Compound  Symmetry  Case  Theory  Remark  Result
Ca2 Ga3 In1 Rh4  P$\bar{4}$m2  neutral indium antisite on the rhodium site (site 1 of 3), 30-atom cell, from the pure elements  PET-OMAD-S (machine-learned potential)  -  energy of formation 1.42 eV
full-Heusler HfNi$_{2}$Sn (1 1 0)  -  11.0 Å film  r²SCAN+rVV10  -  electron work function 4.31 eV
Be1 Hg1 S2 (0 1 0)  Pmn2$_{1}$  7.6 Å film  r2SCAN  -  electron affinity χ 3.94 eV
Cl1 F3 Sn2  P2$_{1}$3  neutral chlorine vacancy defect, 24-atom cell, from the pure elements  LDA  doubtful: it includes the strain energy of another functional's geometry  energy of formation 3.71 eV
Ru5Co4Ni  P4/m  -  MACE-MPA-0 (machine-learned potential)  -  elastic modulus C$_{44}$ 180.6 GPa; maximum phonon frequency at Γ (simulation cell) 215.4 cm^-1; isotropic Poisson ratio (VRH) 0.273; isotropic aggregate V$_{P}$ 6.482 km s⁻¹; polycrystalline shear wave velocity 3.624 km s⁻¹; Debye temperature Θ$_{D}$ from the average sound velocity 518.8 K
Be2 Ge1 P4 Sn1  I$\bar{4}$  -  PET-OMAD-S (machine-learned potential)  -  E$_{f}$ -0.25 eV/atom
Au1 Nb1 (1 0 0)  Cmme  5.4 Å film  HSEsol+SOC  -  density of states within about 0.2 eV of the Fermi energy 0.540 states/eV per atom
N1 Nb1 Ta1  P$\bar{3}$m1  zirconium dopant on a niobium site, 1 in 8  rev-vdW-DF2  -  density of states within about 0.4 eV of the Fermi energy 0.433 states/eV per atom
In8Al  I4/mmm  -  HSE06  doubtful: it includes the strain energy of another functional's geometry  E$_{f}$ 0.05 eV/atom
Sc5Ge3  P63/mcm  -  vdW-DF-C09  -  density of states within about 0.4 eV of the Fermi energy 0.671 states/eV per atom
La1 P2 Pt2 Sr1  P$\bar{3}$m1  neutral platinum vacancy defect, 24-atom cell  PBEsol  -  density of states within about 0.4 eV of the Fermi energy 0.315 states/eV per atom
V8Rh  I4/mmm  neutral Rh-on-V antisite (next to 8 V), 27-atom cell, Rh-rich  PBEsol  -  energy of formation -1.46 eV
B3 N6 Na1 Pb1 Sr3  R$\bar{3}$m  -  PBEsol  doubtful: the cell and its end members may not have kept one structure  energy of mixing ΔE$_{mix}$ (reference states: NaSr$_{4}$B$_{3}$N$_{6}$ and NaPb$_{4}$B$_{3}$N$_{6}$, both in space group Im$\bar{3}$m) -9.704 meV/atom
C1 Sc1 Se1 Y1  R3m  -  r²SCAN+rVV10  -  directionally averaged hole effective mass (harmonic mean) 0.459 mₑ
Ca1 La1 Se2  I4$_{1}$/amd  neutral lanthanum antisite on the calcium site, 32-atom cell  LDA  -  density of states within about 0.4 eV of the Fermi energy 0.351 states/eV per atom
Be3Zn3SeTe5  P3m1  B substituting for Be (site 1 of 3), 1 in 9  M06-SX  -  calculated largest gap near E$_{F}$ 1.227 eV; calculated gap between the highest occupied and lowest unoccupied levels 0.000 eV; total magnetic moment per cell 1 Bohr magnetons; largest atomic spin magnetic moment 0.165 Bohr magnetons
Co2 Mo1 Pt1  I$\bar{4}$m2  -  PBEsol  -  isotropic aggregate V$_{P}$ 5.794 km s⁻¹; polycrystalline shear wave velocity 3.105 km s⁻¹; Debye temperature Θ$_{D}$ from the average sound velocity 444.0 K
MgPd5Ga  P4/mmm  neutral Mg-on-Pd antisite (12-fold site), 28-atom cell  PBEsol  -  density of states within about 0.4 eV of the Fermi energy 0.489 states/eV per atom
Mn4Fe3NiGe4  Imm2  -  r2SCAN  -  net magnetization 1.66 μB/atom
Al1 Sb1  -  tantalum dopant on an aluminum site, 1 in 27  PBEsol  -  calculated gap between the highest occupied and lowest unoccupied levels 0.144 eV
Fe1 Mg2 O4  Fddd  neutral magnesium vacancy defect, 28-atom cell  HSE06  -  density of states within about 0.4 eV of the Fermi energy 0.008 states/eV per atom; total magnetic moment per cell 14 Bohr magnetons; largest atomic spin magnetic moment 3.363 Bohr magnetons
Na2 Rb1 Se4 Ta1  I$\bar{4}$2m  phosphorus dopant on a selenium site, 1 in 16  r2SCAN  doubtful: the cells may differ in a second way, such as a distortion that only some of them made, so their differences needn't come from the stated change  calculated largest gap near E$_{F}$ 1.109 eV; calculated gap between the highest occupied and lowest unoccupied levels 0.937 eV
Al1 Ba1 O8 P2  P$\bar{3}$m1  neutral oxygen vacancy defect (4-fold site), 36-atom cell  WC  -  density of states within about 0.4 eV of the Fermi energy 0.404 states/eV per atom
Al1 Ca1 Cu1  Pnma  -  PBEsol  -  volume per atom 19.3 Å³ per atom
Al1 Cu6  R$\bar{3}$m  -  PBEsol  -  E$_{f}$ -0.01 eV/atom
Cl2 N2 S3  P2$_{1}$  free-standing 2D crystal, 2 layers  HSE03  -  calculated electronic band gap 2.25 eV
Cs1 K1 Mg2 Sb2  P4mm  neutral cesium antisite on the potassium site, 24-atom cell, from the pure elements  PBEsol+D3(BJ)  doubtful: it includes the strain energy of another functional's geometry  energy of formation -0.39 eV
Br6 Mn1 Na2 Pb1  R3  iodine dopant on a bromine site (site 1 of 2), 1 in 18  LDA  -  total magnetic moment per cell 15 Bohr magnetons; largest atomic spin magnetic moment 4.772 Bohr magnetons
Al7As2Sb5  Cm  neutral Al vacancy (site 2 of 7), 42-atom cell  HSE06  doubtful: a hybrid seldom loses a moment, so this one has probably kept a false state from its start  calculated gap between the highest occupied and lowest unoccupied levels 0.000 eV; total magnetic moment per cell 0.000 Bohr magnetons; largest atomic spin magnetic moment 0.311 Bohr magnetons
LaTi2Rh2  I4/mmm  Lu substituting for La, 1 in 5  r2SCAN  -  unit-cell parameter a 4.281 Å; cell length c 10.72 Å; avg. dopant–NN distance (16 neighbors) 3.344 Å; volumetric strain based on volume per atom -1.410 %
Ir3 Zr5  P6$_{3}$/mcm  gold dopant on an iridium site, 16.7% Au  vdW-DF-cx  -  density of states within about 0.4 eV of the Fermi energy 0.948 states/eV per atom
Mn  I$\bar{4}$3m  silver at a substitutional site (site 4 of 4), 1 in 29  r2SCAN  doubtful: the cells may be in different spin or electronic states, so their differences needn't come from the stated change  ΔE$_{sub}$ 1.56 eV